First-principles data

At the HSE06 on r²SCAN geometries level, an O atom (bonded to 3 In at 2.11 to 2.31 Å) in a-InGaZnO (In:Ga:Zn = 5:1:3) (defect-free, quenched sample 1) (remark: such values missed their lab check; a learned potential made the glass) shows a ¹⁷O QCC (C_Q) of -3.31 MHz.
According to DFT (r2SCAN), an O atom (bonded to 1 In and 2 Ga at 1.84 to 2.15 Å) in a-InGaZnO (In:Ga:Zn = 2:1:1) (defect-free, quenched sample 6) (remark: such values missed their lab check; a learned potential made the glass) has a ¹⁷O QCC (C_Q) of 4.98 MHz and a quadrupole asymmetry parameter η of 0.23.
According to DFT (r2SCAN), an O atom (bonded to 2 Ga and 1 Zn; 3.37 Å from the defect) at interstitial H (charge -1; as H on metal; nearest metals Zn at 1.7 Å, Zn at 1.8 Å, In at 3.1 Å, In at 3.4 Å and Zn at 3.7 Å) in amorphous InGaZnO₄ with a low mass density of 5.24 g cm⁻³ (remark: such values missed their lab check; a learned potential made the glass; the structure isn't a minimum in HSE06; usually not the lowest form at this charge; includes a lasting rearrangement of the glass) has a ¹⁷O QCC (C_Q) of 5.33 MHz and a quadrupole asymmetry parameter η of 0.47.
According to HSE06 on r²SCAN geometries, an O atom (bonded to 4 In; 3.74 Å from the defect) at interstitial H (charge +1; as a hydroxyl; nearest metals Zn at 2.4 Å, Zn at 2.4 Å, In at 2.6 Å, Zn at 2.8 Å and Zn at 2.9 Å) in a-InGaZnO (In:Ga:Zn = 3:1:1) (remark: such values missed their lab check; a learned potential made the glass) has a ¹⁷O QCC (C_Q) of 3.22 MHz.
At the DFT (r2SCAN) level, an O atom (bonded to 2 In and 1 Ga at 1.84 to 2.18 Å) in amorphous In-Ga oxide (In:Ga = 2:1) (defect-free, quenched sample 2) (remark: such values missed their lab check; a learned potential made the glass) shows a ¹⁷O QCC (C_Q) of 5.75 MHz and a quadrupole asymmetry parameter η of 0.68.
At the LAK on r²SCAN geometries level, an O atom (bonded to 3 Ga at 1.83 to 1.97 Å) in non-crystalline Ga₂O₃ (defect-free, quenched sample 1) (remark: such values missed their lab check; a learned potential made the glass) shows a ¹⁷O QCC (C_Q) of 5.11 MHz.
According to DFT (r2SCAN), an O atom (bonded to 2 In, 1 Ga and 1 Zn at 1.94 to 2.20 Å) in a-InGaZnO (In:Ga:Zn = 4:2:3) (defect-free, quenched sample 3) (remark: such values missed their lab check; a learned potential made the glass) has a ¹⁷O QCC (C_Q) of -3.30 MHz and a quadrupole asymmetry parameter η of 0.19.
At the DFT (r2SCAN) level, an O atom (bonded to 1 In and 3 Zn; 2.73 Å from the defect) at an O vacancy holding two H (charge 0; as two H on metals; the missing O was bonded to 1 In and 3 Zn; nearest metals Zn at 2.0 Å, Zn at 2.1 Å, In at 2.4 Å, Zn at 2.6 Å and Zn at 2.6 Å) in amorphous In-Zn mixed oxide with a molar In-to-Zn ratio of 1:5 (remark: such values missed their lab check; a learned potential made the glass) shows a ¹⁷O QCC (C_Q) of 2.22 MHz and a quadrupole asymmetry parameter η of 0.33.
According to r²SCAN with semicore states, an O atom (bonded to 1 In and 2 Ga at 1.89 to 2.22 Å) in a-InGaZnO (In:Ga:Zn = 1:4:1) (defect-free, quenched sample 2) (remark: such values missed their lab check; a learned potential made the glass) has a ¹⁷O QCC (C_Q) of 4.92 MHz.
At the LAK on r²SCAN geometries level, an O atom (bonded to 3 In at 2.06 to 2.14 Å) in amorphous In-Zn mixed oxide with a molar In-to-Zn ratio of 1:1 (defect-free, quenched sample 2) (remark: such values missed their lab check; a learned potential made the glass) shows a ¹⁷O QCC (C_Q) of 4.47 MHz.
At the DFT (r2SCAN) level, an O atom (bonded to 4 Zn; 3.26 Å from the defect) (the lower in coupling of 2 such) at an O vacancy holding one H (charge -1; as H on metal; the missing O was bonded to 1 In and 3 Zn; nearest metals Zn at 1.5 Å, Zn at 2.0 Å, Zn at 2.1 Å, In at 2.1 Å and In at 3.5 Å) in amorphous In-Zn mixed oxide with a molar In-to-Zn ratio of 1:3 (remark: such values missed their lab check; a learned potential made the glass; it may ionize in a larger cell; metals trap two of the electrons, and in HSE06 such forms are almost never as stable as charge +1) shows a ¹⁷O QCC (C_Q) of -1.80 MHz and a quadrupole asymmetry parameter η of 0.77.
According to LAK on r²SCAN geometries, an O atom (of a hydroxyl; neighbours Zn at 2.08 Å (which has 4 O), In at 2.18 Å (5 O), In at 2.35 Å (6 O); H at 0.985 Å; 0.99 Å from the defect) at interstitial H (charge +1; as a hydroxyl; nearest metals In at 2.5 Å, In at 2.7 Å, Zn at 2.7 Å, In at 2.9 Å and In at 3.1 Å) in a-InGaZnO (In:Ga:Zn = 10:1:1) (remark: such values missed their lab check; a learned potential made the glass) has a ¹⁷O QCC (C_Q) of -5.54 MHz and a quadrupole asymmetry parameter η of 0.41.
At the LAK on r²SCAN geometries level, an O atom (bonded to 2 In and 1 Zn at 1.90 to 2.08 Å) in a-InGaZnO (In:Ga:Zn = 2:1:2) (defect-free, quenched sample 1) (remark: such values missed their lab check; a learned potential made the glass) shows a ¹⁷O QCC (C_Q) of 5.44 MHz.
According to HSE06 on r²SCAN geometries, an O atom (bonded to 3 In; 3.96 Å from the defect) at an O vacancy (charge +2; the missing O was bonded to 2 In and 1 Zn; nearest metals In at 1.9 Å, Zn at 2.0 Å, In at 2.2 Å, In at 3.0 Å and In at 3.2 Å) in amorphous In-Zn oxide (In:Zn = 5:1) (remark: such values missed their lab check; a learned potential made the glass; the structure isn't a minimum in HSE06) has a ¹⁷O QCC (C_Q) of 3.82 MHz.
At the LAK on r²SCAN geometries level, an O atom (bonded to 2 In and 1 Ga; to 2 In, 1 Ga and 1 Zn without the defect; 2.36 Å from the defect) at an O vacancy (charge 0; the missing O was bonded to 2 In and 1 Ga; nearest metals In at 1.7 Å, In at 1.9 Å, Ga at 2.3 Å, In at 3.3 Å and In at 3.7 Å) in a-InGaZnO (In:Ga:Zn = 3:1:2) (remark: such values missed their lab check; a learned potential made the glass; it may ionize in a larger cell) shows a ¹⁷O QCC (C_Q) of -2.59 MHz.
At the r²SCAN with semicore states level, an O atom (bonded to 4 Zn at 1.91 to 2.10 Å) in amorphous Ga-Zn mixed oxide with a molar Ga-to-Zn ratio of 1:5 (defect-free, quenched sample 1) (remark: such values missed their lab check; a learned potential made the glass) shows a ¹⁷O QCC (C_Q) of 2.80 MHz.